compound	space group	method	result
Mg₂Ru₁₂P₇	P-6	DFT-r2SCAN	heat of formation -0.57 eV/atom
La8Co2N	C2/m	DFT-r2SCAN	bulk elastic modulus 25 GPa